The reaction OH* + AcOH → OAc* + H2O (surface group's replacement) on α-cristobalite SiO$_{2}$(101) surface with 4.9 single silanol groups/nm² (cell area 1.63 nm²) was studied in r2SCAN+rVV10, where its TS bond length of the new H-O bond equals 0.96 Å, its TS bond length of the new Si-O bond equals 1.72 Å, its TS bond length of the scissile O-H bond equals 2.33 Å and its TS bond length of the scissile Si-O bond equals 2.28 Å.